First-principles data

r2SCAN+rVV10 gives h-BN-like Ga0.75Sc0.25N with 8.33% La substitution on the cation sublattice, layers constrained to be planar (relaxed lattice parameters and positions (zero stress), one Ga32Sc12La4N48 SQS, no configurational averaging) (remark: not checked against measurements) an energy above the wurtzite phase of 256.1 meV per formula unit.

PBEsol predicts that zinc blende Al0.67Sc0.33N with Gd on 4.17% of the cation sites (stress-free, one quasi-random Al30Sc16Gd2N48 cell) (remark: not checked against measurements) has an energy above the wurtzite phase of 117.2 meV per formula unit.

HSE06 on r2SCAN+rVV10 geometries gives Sc-doped zinc-blende AlN (16.7% of cations replaced) (relaxed lattice parameters and positions (zero stress), one Al40Sc8N48 SQS, no configurational averaging) (remark: not checked against measurements) an energy above the wurtzite phase of 99.4 meV per formula unit.

LDA gives h-BN-like Al0.67Sc0.33N with 4.17% Lu substitution on the cation sublattice, layers constrained to be planar (relaxed lattice parameters and positions (zero stress), one Al30Sc16Lu2N48 SQS, no configurational averaging) (remark: not checked against measurements) an energy above the wurtzite phase of 34.1 meV per formula unit.

HSE06 on r2SCAN+rVV10 geometries gives the zinc-blende phase of Al0.75Sc0.25N in which magnesium substitutes for 2.08% of the cations and oxygen for 2.08% of the anions (relaxed lattice parameters and positions (zero stress), one Al35Sc12MgN47O SQS, no configurational averaging) (remark: not checked against measurements) an energy above the wurtzite phase of 106.7 meV per formula unit.

HSE06 on r2SCAN+rVV10 geometries predicts that AlN with dual cation substitution by Zn (8.33%) and Si (8.33%) in the layered-hexagonal (h-BN-type) phase, layers held planar (relaxed lattice parameters and positions (zero stress), one Al40Zn4Si4N48 SQS, no configurational averaging) (remark: not checked against measurements) has an energy above the wurtzite phase of 253.8 meV per formula unit.

HSE06 on r2SCAN+rVV10 geometries predicts that rs-GaN with 25 cation% Er (relaxed lattice parameters and positions (zero stress), one Ga36Er12N48 SQS, no configurational averaging) (remark: the same calculation in r2SCAN+rVV10 missed its lab check) has an energy above the wurtzite phase of 587.0 meV per formula unit.

PBEsol predicts that rs-Zn0.67Mg0.33O with 12.5% Ga and 6.25% charge-compensating vacancies on the cation sites (relaxed lattice parameters and positions (zero stress), one Zn23Mg16Ga6O48 SQS, no configurational averaging) (remark: the same calculation in r2SCAN+rVV10 missed its lab check) has an energy above the wurtzite phase of -4.7 meV per formula unit.

r2SCAN+rVV10 gives zinc blende GaN with Zn on 16.7% of the cation sites and Ta on 8.33% of the cation sites (stress-free, one quasi-random Ga36Zn8Ta4N48 cell) (remark: not checked against measurements) an energy above the wurtzite phase of 61.7 meV per formula unit.

r2SCAN+rVV10 predicts that vacancy-compensated layered hexagonal GaN (buckling fixed at zero, 12.5 cation% Mg, 4.17% of N sites vacant) (relaxed lattice parameters and positions (zero stress), one Ga42Mg6N46 SQS, no configurational averaging) (remark: not checked against measurements) has an energy above the wurtzite phase of 355.1 meV per formula unit.

PBEsol gives Ca/Hf co-doped rocksalt GaN with 25% Ca and 25% Hf on the cation sites (relaxed lattice parameters and positions (zero stress), one Ga24Ca12Hf12N48 SQS, no configurational averaging) (remark: the same calculation in r2SCAN+rVV10 missed its lab check) an energy above the wurtzite phase of 115.2 meV per formula unit.

LDA gives ZnO with dual cation substitution by Li (4.17%) and In (4.17%) in the layered-hexagonal (h-BN-type) phase, layers held planar (relaxed lattice parameters and positions (zero stress), one Zn44Li2In2O48 SQS, no configurational averaging) (remark: not checked against measurements) an energy above the wurtzite phase of 103.8 meV per formula unit.